First-principles data

Task: estimate the binary-encounter-Bethe (BEB) theory on Hartree-Fock orbitals with an ωB97M-V threshold result for gaseous Sc(OEt)3 (name: triethoxoscandium) (remark: not checked against measurements).
Answer: rate coefficient for ionization by electron impact (Maxwell–Boltzmann distribution, k_BT_e = 2 eV) 3.8e-16 m³/s, rate coefficient for ionization by electron impact (Maxwell–Boltzmann distribution, k_BT_e = 3 eV) 3.5e-15 m³/s, rate coefficient for ionization by electron impact (Maxwell–Boltzmann distribution, k_BT_e = 5 eV) 2.5e-14 m³/s and rate coefficient for ionization by electron impact (Maxwell–Boltzmann distribution, k_BT_e = 10 eV) 1.5e-13 m³/s

Q: What does binary-encounter-Bethe (BEB) theory on G0W0 levels//ωB97X-D3(BJ) give for gaseous IrBr3 (name: iridium tribromide) (remark: not checked against measurements)?
A: The rate coefficient for ionization by electron impact (Maxwell–Boltzmann distribution, k_BT_e = 2 eV) is 7.2e-16 m³/s, the rate coefficient for ionization by electron impact (Maxwell–Boltzmann distribution, k_BT_e = 3 eV) is 5.6e-15 m³/s, the rate coefficient for ionization by electron impact (Maxwell–Boltzmann distribution, k_BT_e = 5 eV) is 3.3e-14 m³/s and the rate coefficient for ionization by electron impact (Maxwell–Boltzmann distribution, k_BT_e = 10 eV) is 1.6e-13 m³/s.

Q: What does binary-encounter-Bethe (BEB) theory on G0W0 levels//ωB97X-D3(BJ) give for gaseous SiH2(SMe) (name: dihydrido(methanethiolato)silicon) (remark: not checked against measurements)?
A: The rate coefficient for ionization by electron impact (Maxwell–Boltzmann distribution, k_BT_e = 2 eV) is 5.9e-16 m³/s, the rate coefficient for ionization by electron impact (Maxwell–Boltzmann distribution, k_BT_e = 3 eV) is 3.8e-15 m³/s, the rate coefficient for ionization by electron impact (Maxwell–Boltzmann distribution, k_BT_e = 5 eV) is 2.1e-14 m³/s and the rate coefficient for ionization by electron impact (Maxwell–Boltzmann distribution, k_BT_e = 10 eV) is 9.6e-14 m³/s.

Q: What does binary-encounter-Bethe (BEB) theory on G0W0 levels//ωB97X-D3(BJ) give for gaseous RuCpMe(CO)2 (name: dicarbonyl(cyclopentadienyl)(methyl)ruthenium) (remark: not checked against measurements)?
A: The rate coefficient for ionization by electron impact (Maxwell–Boltzmann distribution, k_BT_e = 2 eV) is 1e-15 m³/s, the rate coefficient for ionization by electron impact (Maxwell–Boltzmann distribution, k_BT_e = 3 eV) is 6.9e-15 m³/s, the rate coefficient for ionization by electron impact (Maxwell–Boltzmann distribution, k_BT_e = 5 eV) is 4e-14 m³/s and the rate coefficient for ionization by electron impact (Maxwell–Boltzmann distribution, k_BT_e = 10 eV) is 1.9e-13 m³/s.

Q: What does binary-encounter-Bethe (BEB) theory on Hartree-Fock orbitals with an ωB97M-V threshold give for gaseous Rh(dmae) (name: (2-dimethylaminoethoxo)rhodium) (remark: not checked against measurements; a ground state's spin is unsure; spin-contaminated)?
A: The rate coefficient for ionization by electron impact (Maxwell–Boltzmann distribution, k_BT_e = 2 eV) is 1.6e-15 m³/s, the rate coefficient for ionization by electron impact (Maxwell–Boltzmann distribution, k_BT_e = 3 eV) is 7.8e-15 m³/s and the rate coefficient for ionization by electron impact (Maxwell–Boltzmann distribution, k_BT_e = 5 eV) is 3.7e-14 m³/s.

Q: What does binary-encounter-Bethe (BEB) theory on G0W0 levels//ωB97X-D3(BJ) give for gaseous FeCpMe(CO) (name: carbonyl(cyclopentadienyl)(methyl)iron) (remark: not checked against measurements)?
A: The rate coefficient for ionization by electron impact (Maxwell–Boltzmann distribution, k_BT_e = 2 eV) is 8.4e-16 m³/s, the rate coefficient for ionization by electron impact (Maxwell–Boltzmann distribution, k_BT_e = 3 eV) is 5.5e-15 m³/s, the rate coefficient for ionization by electron impact (Maxwell–Boltzmann distribution, k_BT_e = 5 eV) is 3.1e-14 m³/s and the rate coefficient for ionization by electron impact (Maxwell–Boltzmann distribution, k_BT_e = 10 eV) is 1.5e-13 m³/s.

Q: What does binary-encounter-Bethe (BEB) theory on Hartree-Fock orbitals with an ωB97M-V threshold give for gaseous Pt(CO)2(PMe3) (name: dicarbonyl(trimethylphosphine)platinum) (remark: not checked against measurements)?
A: The rate coefficient for ionization by electron impact (Maxwell–Boltzmann distribution, k_BT_e = 2 eV) is 8e-16 m³/s, the rate coefficient for ionization by electron impact (Maxwell–Boltzmann distribution, k_BT_e = 3 eV) is 5.2e-15 m³/s, the rate coefficient for ionization by electron impact (Maxwell–Boltzmann distribution, k_BT_e = 5 eV) is 3e-14 m³/s and the rate coefficient for ionization by electron impact (Maxwell–Boltzmann distribution, k_BT_e = 10 eV) is 1.5e-13 m³/s.

Q: What does binary-encounter-Bethe (BEB) theory on G0W0 levels//ωB97X-D3(BJ) give for gaseous TaI (name: tantalum monoiodide) (remark: not checked against measurements; a ground state's spin is unsure)?
A: The rate coefficient for ionization by electron impact (Maxwell–Boltzmann distribution, k_BT_e = 2 eV) is 1.8e-15 m³/s, the rate coefficient for ionization by electron impact (Maxwell–Boltzmann distribution, k_BT_e = 3 eV) is 9.3e-15 m³/s, the rate coefficient for ionization by electron impact (Maxwell–Boltzmann distribution, k_BT_e = 5 eV) is 4e-14 m³/s and the rate coefficient for ionization by electron impact (Maxwell–Boltzmann distribution, k_BT_e = 10 eV) is 1.4e-13 m³/s.

Q: What does binary-encounter-Bethe (BEB) theory on G0W0 levels//ωB97X-D3(BJ) give for gaseous RhH2Cl (name: chlorodihydridorhodium) (remark: not checked against measurements; a species has a lower, rearranged form)?
A: The rate coefficient for ionization by electron impact (Maxwell–Boltzmann distribution, k_BT_e = 2 eV) is 3.8e-16 m³/s, the rate coefficient for ionization by electron impact (Maxwell–Boltzmann distribution, k_BT_e = 3 eV) is 2.9e-15 m³/s, the rate coefficient for ionization by electron impact (Maxwell–Boltzmann distribution, k_BT_e = 5 eV) is 1.8e-14 m³/s and the rate coefficient for ionization by electron impact (Maxwell–Boltzmann distribution, k_BT_e = 10 eV) is 8.4e-14 m³/s.

Task: estimate the binary-encounter-Bethe (BEB) theory on G0W0 levels//ωB97X-D3(BJ) result for gaseous Ni(C2H4)(CO)2 (name: dicarbonyl(ethylene)nickel) (remark: not checked against measurements).
Answer: rate coefficient for ionization by electron impact (Maxwell–Boltzmann distribution, k_BT_e = 2 eV) 5.3e-16 m³/s, rate coefficient for ionization by electron impact (Maxwell–Boltzmann distribution, k_BT_e = 3 eV) 3.4e-15 m³/s, rate coefficient for ionization by electron impact (Maxwell–Boltzmann distribution, k_BT_e = 5 eV) 1.9e-14 m³/s and rate coefficient for ionization by electron impact (Maxwell–Boltzmann distribution, k_BT_e = 10 eV) 9.8e-14 m³/s

Q: What does binary-encounter-Bethe (BEB) theory on G0W0 levels//ωB97X-D3(BJ) give for gaseous Cr(C6H6)(CO)3 (name: (benzene)tricarbonylchromium) (remark: not checked against measurements)?
A: The rate coefficient for ionization by electron impact (Maxwell–Boltzmann distribution, k_BT_e = 2 eV) is 1.3e-15 m³/s, the rate coefficient for ionization by electron impact (Maxwell–Boltzmann distribution, k_BT_e = 3 eV) is 7.3e-15 m³/s, the rate coefficient for ionization by electron impact (Maxwell–Boltzmann distribution, k_BT_e = 5 eV) is 3.8e-14 m³/s and the rate coefficient for ionization by electron impact (Maxwell–Boltzmann distribution, k_BT_e = 10 eV) is 1.8e-13 m³/s.

Q: What does binary-encounter-Bethe (BEB) theory on Hartree-Fock orbitals with an ωB97M-V threshold give for gaseous In(NH2) (name: amidoindium) (remark: not checked against measurements)?
A: The rate coefficient for ionization by electron impact (Maxwell–Boltzmann distribution, k_BT_e = 2 eV) is 6.1e-16 m³/s, the rate coefficient for ionization by electron impact (Maxwell–Boltzmann distribution, k_BT_e = 3 eV) is 3.5e-15 m³/s and the rate coefficient for ionization by electron impact (Maxwell–Boltzmann distribution, k_BT_e = 5 eV) is 1.6e-14 m³/s.